First-principles data

bixbyite In2O3, vacancy–fluorine defect pair (V_In–F_O), charge -1, spin 1/2, on the In site with 6 O at a mean 2.19 Å, about C1 symmetry, nucleus: In with 6 O at 2.08 to 2.22 Å, 2.17 Å from the atom with the most spin / hybrid DFT (HSE06) (remark: this charge is never the stable one; the isotropic part lacks core polarization) / A_iso(¹¹⁵In) -105 MHz / axial hyperfine parameter b for indium-115 (with A∥ = a + 2b) -3.01 MHz